crystal	case	theory	remark	1σ scatter in ΔE$_{B}$(Ga 2p) over 17 sites where the atom is Ga [eV]
underdense amorphous InGaZnO$_{4}$ of density 4.75 g/cm³	nearest metal to an H on metal at an O vacancy holding one H (charge -1; with two electrons trapped on metals)	LAK ΔSCF on r2SCAN geometries	not checked against measurements; a learned potential made the glass; most sites may ionize in a larger cell; some sites include a lasting rearrangement of the glass; most sites are probably less stable than at charge +1	0.27